First-principles data

## amorphous In-Ga-Zn-O (In:Ga:Zn = 1:3:6), O atom (bonded to 1 In, 1 Ga and 1 Zn; 2.92 Å from the defect) at an O vacancy (charge 0; the missing O was bonded to 2 Ga and 2 Zn; nearest metals Ga at 1.4 Å, Ga at 1.6 Å, Zn at 2.1 Å, Zn at 2.5 Å and Zn at 3.3 Å)
DFT-r2SCAN results
remark: not checked against measurements; a learned potential made the glass; with the core hole its sign may differ
initial-state chemical shift of the O 1s binding energy from its mean in the defect-free film: -0.40 eV
initial-state O 1s core-level binding energy shift relative to the same atom in the defect-free structure: -0.18 eV

## reaction cyclo[C(CH2CH3)CH2CH2CHCH]* → EtCpH* + H* on Al-terminated RuAl(100), EtCpH: 1-ethylcyclopentadiene
RPBE//rev-vdW-DF2 results
forward activation barrier from the adsorbed reactant: 1.45 eV

## low quartz (silica), Mg atom occupying a Si lattice site adjacent to a Sn atom occupying a Si lattice site, net magnetization 0 μB (q = 0), 1 μB (q = -1)
HISS results
remark: it has rearranged away from the named sites; a lower electronic state was found; such values missed their lab check
Franck–Condon relaxation energy in charge state 0 after a vertical transition from charge state -1: 4.57 eV
Franck–Condon relaxation energy in charge state -1 after a vertical transition from charge state 0: 4.24 eV

## Σ9 (110) twist grain boundary in bcc Nb
DFT-PBEsol results
remark: the same calculation in r2SCAN missed its lab check
grain boundary energy per unit area: 0.610 J/m²

## bare Ru(0001), RuO4 adsorbed on a full inhibitor layer of HCOOH (bound by HCOOH → CHO2* + ½ H2; 7.6 per nm²), 1.57 nm² cell, gas at 10 Pa
transition-state theory on rev-vdW-DF2//r2SCAN+rVV10 results
remark: not checked against measurements; with estimated vibrations
log10 of the equilibrium fractional coverage by the intact molecule at 250 °C, ignoring reactions: -3.0

## fifth transition state in the aqueous cleavage of the Si-N bond of SiF3-NHSiH3 (a cluster model of silicon nitride) by NH2OH (by its O), 3 further explicit waters, etchant at 1 mol/L, associative path; at this point: H transfer
B3LYP-D4/C-PCM results
length of the Si–N bond to the leaving group: 1.968 Å
imaginary-mode frequency νi (magnitude): 827 cm⁻¹

## near-interface N-Ga3 dangling bond for Al₂SiO₅ on GaN(0001), distance from interface 2 1.2 Å, within GaN, (0001̄) N-face in contact with Al₂SiO₅
HISS results
remark: one site in one model; shallow levels aren't counted
stable charge state q at EF = EV (GaN): 0.00 e
stable charge state for the Fermi level at the GaN conduction band minimum: -1 e

## the product complex of the gas-phase ligand exchange SiCl(CH3)3 + AlH3 → SiH(CH3)3 + AlH2Cl, singlet
ωB97M-V//ωB97X-D3(BJ) results
remark: not checked against measurements
H − H(separated reactants) at 298 K: -90.1 kJ/mol

## 4H-SiC (P63mc), Sr on Si's site, 4H polytype, quasi-cubic (k) Si site, charge -2, no free-carrier scattering, 1e20 defects/cm³, averaged over directions
HSE06 (partly with r2SCAN force constants) + T-matrix and Boltzmann transport results
remark: the same calculation in r2SCAN missed its lab check on dopants that give free carriers; the defect's scattering is probably a little low; may not be converged in the phonon mesh; from a small supercell, whose images affect the defect strongly
lattice thermal conductivity at 300 K with defect scattering from force-constant changes only: 178 W m-1 K-1

## electron-impact dissociative attachment of PO(OH)₂ gas forming P(OH)₂ and O⁻
ωB97M-V//ωB97X-D3(BJ) results
remark: not checked against measurements
thermodynamic threshold (T = 0 K): 3.86 eV

## rutile titanium dioxide (No. 136), H interstitial defect adjacent to a H interstitial defect, charge +1, spin 1/2, about C1 symmetry, nucleus: Ti with 6 O at 1.99 to 2.04 Å, with the most spin
PBEsol on HSE06 geometries results
remark: hardly checked against measurements for such a metal; this charge is never the stable one; the orbital term is left out, and may be large
⁴⁷Ti anisotropic hyperfine coupling b (A∥ = a + 2b): 6.33 MHz

## amorphous gallium-zinc oxide (1:2 Ga:Zn), O atom (bonded to 1 Ga and 2 Zn at 1.82 to 1.93 Å), pristine structure from quench run 2
HSE06 on r2SCAN geometries results
remark: such values missed their lab check; a learned potential made the glass; the sign means little, as η is near 1
¹⁷O quadrupole coupling constant (C_Q): 4.63 MHz